Calculated properties

According to r2SCAN+rVV10, Hg4MgS4Se (space group P21, #4) has a formation energy from the elements of -0.5 eV atom⁻¹.
At the r²SCAN level, AsBiSc3 (space group P4/nmm, #129) shows a formation energy from the elements of -1.0 eV atom⁻¹.
At the r²SCAN level, Co4Fe3V (space group Im-3m, #229) shows a formation energy from the elements of -0.1 eV atom⁻¹.
According to r²SCAN, FeGeIrRu (space group P4/nmm, #129) has a formation energy from the elements of -0.2 eV atom⁻¹.
According to r2SCAN+rVV10, AlAsGe2 (space group Pmm2, #25) has a formation energy from the elements of -0.2 eV atom⁻¹.
At the r²SCAN level, C6CaLiSiZn (space group P-3m1, #164) shows a formation energy from the elements of -0.2 eV atom⁻¹.
According to r2SCAN+rVV10, Al2MgTe4 (space group I-4, #82) has a formation energy from the elements of -0.7 eV atom⁻¹.
At the r2SCAN+rVV10 level, Cs5AgP2 (space group P63/mmc) shows a formation energy from the elements of -0.4 eV atom⁻¹.
At the r²SCAN level, CNi36Ti12 (space group P4mm, #99) (no spin) shows a formation energy from the elements of -0.4 eV atom⁻¹.
At the r²SCAN level, A-type O3Y2 (space group P-3m1, #164) (no spin) shows a formation energy from the elements of -3.8 eV atom⁻¹. Measurements on O3Y2 (Ia-3) find a formation enthalpy of -1907 kJ/mol (298 K).
At the HSEsol level, P2S3SnZn4 (space group I-4m2, #119) shows a formation energy from the elements of -0.7 eV atom⁻¹.
At the r²SCAN level, AlAs4NaSi2 (space group I-4, #82) shows a formation energy from the elements of -0.2 eV atom⁻¹.
At the r²SCAN level, AlCoV8 (space group P4/mmm, #123) shows a formation energy from the elements of -0.1 eV atom⁻¹.
According to r²SCAN, CaHf6Li18Mg2N24Zr6 (space group C2/m, #12) has a formation energy from the elements of -1.4 eV atom⁻¹.
At the r2SCAN+rVV10 level, S8Se2Si5 (space group Ibam, #72) shows a formation energy from the elements of -0.7 eV atom⁻¹.
At the r²SCAN level, Al2TaTi (space group I4/mmm, #139) shows a formation energy from the elements of -0.4 eV atom⁻¹.
At the r²SCAN level, NiTa (space group Cmcm, #63) shows a formation energy from the elements of -0.2 eV atom⁻¹.
According to r²SCAN, Ba4S6Zr (space group R-3c, #167) has a formation energy from the elements of -2.3 eV atom⁻¹.
At the HSE level, As2CdO6 (space group P-31m, #162) shows a formation energy from the elements of -1.3 eV atom⁻¹.
At the r²SCAN level, H3KZn (space group C2/c, #15) shows a formation energy from the elements of -0.2 eV atom⁻¹.
According to GGA-PBEsol, KN5Ta2W2 (space group P-6m2, #187) has a formation energy from the elements of -0.9 eV atom⁻¹.
According to r²SCAN, AlReSi (space group I41/amd, #141) has a formation energy from the elements of -0.5 eV atom⁻¹.
At the HSEsol level, As15BIn15Sb (space group R3m, #160) shows a formation energy from the elements of -0.3 eV atom⁻¹.
According to r²SCAN, Ba3ZnO (space group Cmcm) has a formation energy from the elements of -1.1 eV atom⁻¹.
According to r2SCAN+rVV10, Cs5Ga18Ge10La12 (space group Pmm2, #25) has a formation energy from the elements of -0.7 eV atom⁻¹.
According to r²SCAN, Sr2RhSn (space group Amm2) has a formation energy from the elements of -0.5 eV atom⁻¹.
At the LAK level, LiMg8Zn8Si16P31 (space group P1) shows a formation energy from the elements of -0.4 eV atom⁻¹.
According to r2SCAN+rVV10, F2TeTh (space group P4/nmm, #129) has a formation energy from the elements of -3.3 eV atom⁻¹.
According to r²SCAN, AlPd4Zn3 (space group P4/mmm, #123) has a formation energy from the elements of -0.7 eV atom⁻¹.
According to r²SCAN, Au24Ba11CsTh4Zn8 (space group P6mm, #183) has a formation energy from the elements of -0.7 eV atom⁻¹.
According to r2SCAN+rVV10, BiIn2P (space group I-42d, #122) has a formation energy from the elements of -0.2 eV atom⁻¹.
According to r2SCANh, Ca15Mg(SeO3)16 (space group P1) has a formation energy from the elements of -2.0 eV atom⁻¹.